We ran Boltzmann equation in r²SCAN on alpha-AlF3 and found that its mean lattice thermal conductivity at 300 K by the Boltzmann equation in r2SCAN is 20.63 W/(m K). When AlF3 (phase not stated) is measured, the thermal conductivity is 0.31 W/(m K) (cross-plane, 0.194-0.544 um film on sapphire).
We ran r²SCAN on In2W2O7 (P-1) and found that its density is 6.14 g/cm³, its energy above competing phases is 81 meV/atom and its cohesive energy is 5.61 eV/atom.
When Cs2BiSb (P212121) is calculated with r²SCAN+rVV10, the volume is 48 Å³/atom.
When ilmenite-type ZnGeO3 (R-3) is calculated with DD-RSH-CAM with spin-orbit coupling, the theoretical excess of the least direct gap over the band gap by DD-RSH-CAM is 0.20 eV.
When ZnGa2AsP2H3Se (Cmc21) is calculated with HSE, the theoretical least direct gap is 2.44 eV, the density is 3.81 g/cm³ and the energy above competing phases is 61 meV/atom.
When Li2V8Au3H7 (I-4m2) is calculated with r²SCAN, the highest vibration at Γ, without the longitudinal shift is 1603 cm⁻¹, the lowest optical vibration is 22 cm⁻¹ and the frequency of H in step with its own copies is 1428 cm⁻¹.
We ran r²SCAN on CaZnAl2 (Cmcm) and found that its energy of formation is -0.3 eV/atom.
When BaSrNH (P63mc) is calculated with r²SCAN+rVV10, the density is 4.76 g/cm³ and the cohesive energy is 3.60 eV/atom.
When Si(OH)F3 (Pc) is calculated with r²SCAN+rVV10, the net moment is 0.0 μB/atom.
We ran r²SCAN on BaGa (Pm-3m) and found that its plasmonic quality −ε1/ε2 at 555 nm is 0.85, its reflectance at 555 nm is 71 %, its transmittance of daylight through a film 10 nm thick is 24 % and its contrast of the reflectance between polarisations at 555 nm is 0 points.
We ran r²SCAN on CsYMgTe3 (Cmcm) and found that its volume is 38 Å³/atom.
We ran HSE06+D3 on InI (Cmcm) and found that its net moment is 0.0 μB/atom.
When RbSb(BF4)F3 (P213) is calculated with r²SCAN, the energy of formation is -2.9 eV/atom.
We ran r²SCAN on BaIn2Ga2 (I4/mmm) and found that its resistivity at 300 K of a square wire 8 nm wide in r2SCAN is 48.0 μΩ cm.
We ran r²SCAN on Sr5Tl3 (I4/mcm) and found that its density is 5.55 g/cm³ and its states at Fermi level is 0.91 per eV per atom.
We ran DD-r²SCANH with spin-orbit coupling on ilmenite-type ZnTiO3 (R-3) and found that its theoretical band gap is 5.2 eV. As measured, it has a band gap of 3.1 eV.